Computed values

PET-MAD-S 1.6 (machine-learned potential) gives Sn$_{2}$SSe (space group Cm) a highest zone-centre vibration of the computed cell of 188.5 cm⁻¹.
LDA gives AlN (space group P4$_{2}$/mnm) a highest zone-centre vibration of the computed cell of 822.8 cm⁻¹.
HSE06 predicts that LuSF (space group P4/nmm) has a highest zone-centre vibration of the computed cell of 385.5 cm⁻¹.
HSE06+D3(BJ) predicts that SbSF (space group Pnma) has a highest zone-centre vibration of the computed cell of 372.1 cm⁻¹.
MACE-MPA-0 (machine-learned potential) gives HfZr2C (space group C2/c) a highest zone-centre vibration of the computed cell of 519.6 cm⁻¹ and an energy of mixing from Zr3C and Hf3C in the Immm structure of 3.530 meV/atom.
HSE06 predicts that IrKRbCsBr$_{6}$ (space group F$\bar{4}$3m) has a highest zone-centre vibration of the computed cell of 222.0 cm⁻¹.
r²SCAN gives In$_{3}$YO$_{6}$ (space group R3) a highest zone-centre vibration of the computed cell of 602.5 cm⁻¹ and an energy of mixing from In2O3 and Y2O3 in the R-3c structure of 13.46 meV/atom.
r²SCAN predicts that Ca$_{3}$BaO$_{4}$ (space group Pm$\bar{3}$m) has a highest zone-centre vibration of the computed cell of 410.3 cm⁻¹.
GFN1-xTB (tight binding) predicts that Si$_{4}$Ge$_{2}$SnC (space group Cm) has a highest zone-centre vibration of the computed cell of 768.9 cm⁻¹.
r²SCAN predicts that Bi$_{2}$Mg$_{2}$RbCs (space group P4mm) has a highest zone-centre vibration of the computed cell of 244.1 cm⁻¹ and an energy of mixing from CsMgBi and RbMgBi in the P4/nmm structure of 3.724 meV/atom.
GGA-PBEsol predicts that PbGeSnSSe$_{2}$ (space group Amm2) has a highest zone-centre vibration of the computed cell of 199.3 cm⁻¹.
PBEsol+D3(BJ)-ATM gives In$_{3}$AlO$_{4}$ (space group Amm2) a highest zone-centre vibration of the computed cell of 644.8 cm⁻¹ and an energy of mixing from InO and AlO in the I4/mmm structure of -20.35 meV/atom.